Relaxed structures from a DFT study of S on Ge's site next to a vacancy of Ge in Ge (Fd-3m); at the measured lattice

They can include metastable forms, forms that only their symmetry keeps from distorting, and reference structures, such as a clean host or a free molecule. Many lattices were held, and may come from another functional. Learned potentials proposed many of the starting structures, and made any amorphous part.

A supercell with the defect (214 Ge and 1 S atoms, charge +1, net moment 1 μB), relaxed in HSE06:
215
Lattice="-16.9712 0.0001 0 -0.0001 16.9732 0 0 0 -16.9735" pbc="T T T"
Ge -16.263 0.714 -16.272
Ge -10.609 0.716 -16.268
Ge -4.945 0.709 -16.262
Ge -7.777 3.539 -16.26
Ge -13.443 3.55 -16.263
Ge -10.61 6.371 -16.26
Ge -4.941 6.374 -16.256
Ge -16.248 12.048 -16.265
Ge -10.592 12.028 -16.28
Ge -13.426 14.86 -16.276
Ge -7.778 14.859 -16.274
Ge -2.118 14.85 -16.265
Ge -2.116 3.56 -16.244
Ge -16.271 6.449 -16.184
Ge -13.449 9.205 -16.245
Ge -7.76 9.198 -16.249
Ge -2.113 9.22 -16.237
Ge -4.934 12.031 -16.246
Ge -12.023 2.135 -14.851
Ge -0.705 2.124 -14.852
Ge -9.19 10.611 -14.855
Ge -6.365 13.443 -14.857
Ge -11.985 13.461 -14.876
Ge -14.84 16.278 -14.866
Ge -9.183 16.282 -14.858
Ge -3.529 16.263 -14.852
Ge -6.353 2.132 -14.849
Ge -14.857 4.974 -14.84
Ge -9.191 4.959 -14.847
Ge -3.524 4.992 -14.821
Ge -12.026 7.793 -14.845
Ge -6.335 7.786 -14.824
Ge -14.863 10.639 -14.819
Ge -3.47 10.661 -14.806
Ge -0.715 13.424 -14.84
Ge -0.677 7.953 -14.713
Ge -13.396 12.055 -13.473
Ge -16.249 14.852 -13.466
Ge -13.435 0.713 -13.441
Ge -7.769 0.713 -13.439
Ge -2.115 0.702 -13.437
Ge -16.264 3.538 -13.437
Ge -4.937 3.545 -13.428
Ge -10.616 3.55 -13.435
Ge -13.458 6.398 -13.433
Ge -7.774 6.371 -13.43
Ge -2.078 6.422 -13.401
Ge -10.605 9.201 -13.434
Ge -4.912 9.24 -13.417
Ge -7.781 12.028 -13.443
Ge -4.938 14.835 -13.446
Ge -10.591 14.865 -13.443
Ge -1.933 11.917 -13.323
Ge -16.335 9.512 -13.193
Ge -14.861 13.405 -12.061
Ge -3.475 13.397 -12.075
Ge -14.851 2.123 -12.026
Ge -9.198 2.123 -12.023
Ge -3.529 2.115 -12.024
Ge -6.369 4.946 -12.023
Ge -0.706 4.948 -12.018
Ge -12.037 4.972 -12.017
Ge -9.196 7.78 -12.023
Ge -3.575 7.754 -11.959
Ge -14.88 7.869 -12.034
Ge -12.026 10.617 -12.032
Ge -6.377 10.609 -12.023
Ge -9.19 13.44 -12.027
Ge -12.03 16.256 -12.034
Ge -6.351 16.258 -12.026
Ge -0.696 16.251 -12.039
Ge -16.333 11.789 -10.922
Ge -4.913 12.004 -10.654
Ge -16.269 0.701 -10.62
Ge -10.616 0.699 -10.611
Ge -4.939 0.693 -10.611
Ge -7.777 3.523 -10.6
Ge -2.122 3.528 -10.607
Ge -13.456 3.552 -10.611
Ge -16.28 6.408 -10.644
Ge -10.599 6.356 -10.604
Ge -13.404 9.178 -10.595
Ge -7.787 9.191 -10.605
Ge -10.605 12.019 -10.617
Ge -13.45 14.829 -10.619
Ge -7.76 14.835 -10.612
Ge -2.115 14.826 -10.633
Ge -4.985 6.335 -10.55
S -2.192 9.124 -10.538
Ge -0.68 13.301 -9.365
Ge -14.881 10.615 -9.286
Ge -12.039 2.121 -9.201
Ge -6.362 2.101 -9.194
Ge -0.704 2.114 -9.199
Ge -9.199 4.933 -9.19
Ge -3.551 4.912 -9.18
Ge -14.874 4.98 -9.195
Ge -0.765 7.748 -9.163
Ge -11.998 7.768 -9.183
Ge -6.409 7.761 -9.175
Ge -3.577 10.546 -9.17
Ge -9.196 10.608 -9.194
Ge -12.026 13.429 -9.208
Ge -6.335 13.41 -9.199
Ge -14.861 16.248 -9.214
Ge -3.521 16.248 -9.204
Ge -9.19 16.253 -9.202
Ge -16.271 14.772 -7.863
Ge -13.447 0.695 -7.787
Ge -7.784 0.693 -7.78
Ge -2.117 0.694 -7.787
Ge -16.271 3.538 -7.787
Ge -10.621 3.524 -7.777
Ge -4.964 3.507 -7.761
Ge -7.805 6.341 -7.756
Ge -2.176 6.335 -7.75
Ge -13.437 6.367 -7.782
Ge -4.985 9.135 -7.75
Ge -16.282 9.229 -7.822
Ge -10.599 9.189 -7.771
Ge -13.46 12.018 -7.816
Ge -7.774 12.016 -7.785
Ge -2.08 11.985 -7.836
Ge -10.611 14.845 -7.785
Ge -4.941 14.842 -7.79
Ge -14.855 2.121 -6.375
Ge -9.197 2.115 -6.367
Ge -3.532 2.104 -6.359
Ge -12.03 4.948 -6.363
Ge -6.368 4.939 -6.352
Ge -0.704 4.948 -6.362
Ge -14.875 7.78 -6.395
Ge -12.039 10.602 -6.388
Ge -6.368 10.609 -6.361
Ge -0.706 10.603 -6.363
Ge -14.859 13.425 -6.39
Ge -9.191 13.432 -6.373
Ge -3.525 13.407 -6.406
Ge -0.706 16.22 -6.414
Ge -12.025 16.263 -6.374
Ge -6.362 16.255 -6.37
Ge -9.198 7.775 -6.346
Ge -3.55 7.765 -6.327
Ge -16.267 0.689 -4.974
Ge -10.611 0.703 -4.952
Ge -16.271 6.372 -4.953
Ge -13.456 9.196 -4.967
Ge -16.264 12.022 -4.953
Ge -10.616 12.021 -4.965
Ge -4.936 12.013 -4.96
Ge -13.443 14.849 -4.966
Ge -7.779 14.846 -4.953
Ge -2.117 14.828 -4.974
Ge -4.951 0.695 -4.946
Ge -13.443 3.534 -4.948
Ge -7.787 3.527 -4.941
Ge -2.127 3.534 -4.947
Ge -4.963 6.347 -4.921
Ge -10.621 6.362 -4.939
Ge -7.777 9.186 -4.938
Ge -2.122 9.191 -4.943
Ge -12.023 2.124 -3.538
Ge -6.363 2.118 -3.532
Ge -0.707 2.124 -3.539
Ge -3.532 4.946 -3.517
Ge -14.857 4.96 -3.535
Ge -9.197 4.952 -3.53
Ge -12.038 7.786 -3.535
Ge -6.362 7.78 -3.515
Ge -0.704 7.784 -3.529
Ge -14.851 10.611 -3.537
Ge -9.198 10.608 -3.538
Ge -3.529 10.609 -3.531
Ge -12.024 13.437 -3.549
Ge -6.353 13.434 -3.547
Ge -0.705 13.436 -3.539
Ge -14.851 16.268 -3.548
Ge -9.191 16.265 -3.541
Ge -3.528 16.254 -3.546
Ge -13.439 0.712 -2.127
Ge -7.78 0.705 -2.119
Ge -2.12 0.708 -2.122
Ge -10.611 3.537 -2.118
Ge -4.952 3.532 -2.109
Ge -16.267 3.561 -2.104
Ge -13.447 6.373 -2.11
Ge -7.783 6.365 -2.108
Ge -2.118 6.373 -2.108
Ge -16.269 9.205 -2.114
Ge -10.616 9.196 -2.114
Ge -4.938 9.197 -2.107
Ge -13.435 12.026 -2.127
Ge -7.768 12.023 -2.126
Ge -2.115 12.022 -2.117
Ge -4.945 14.847 -2.124
Ge -16.263 14.856 -2.127
Ge -10.61 14.853 -2.131
Ge -14.852 2.133 -0.71
Ge -9.19 2.127 -0.706
Ge -3.528 2.132 -0.695
Ge -12.025 4.959 -0.705
Ge -6.361 4.955 -0.696
Ge -0.705 5 -0.661
Ge -14.86 7.799 -0.689
Ge -9.189 7.787 -0.694
Ge -3.52 7.79 -0.687
Ge -12.03 10.619 -0.698
Ge -6.349 10.612 -0.697
Ge -0.696 10.625 -0.692
Ge -14.841 13.449 -0.718
Ge -9.183 13.443 -0.723
Ge -3.529 13.437 -0.705
Ge -12.017 16.275 -0.717
Ge -6.356 16.269 -0.71
Ge -0.704 16.268 -0.709
